Zr2NaAsTe2 (11-20) surface [R-3m, #166], t_film = 7.9 Å by PET-OMat-S (machine-learned potential) => surface energy per unit area 0.70 J m-2